First-principles data

Formula & Symmetry & Theory & Heat of formation [eV/atom] \\
\hline
Hf4CN2 & I4/mmm & PET-MAD-S 1.6 (machine-learned potential) & -1.49 \\
ZnMgO$_2$ & Pmmn, No. 59 & MACE-MPA-0 (machine-learned potential) & -2.14 \\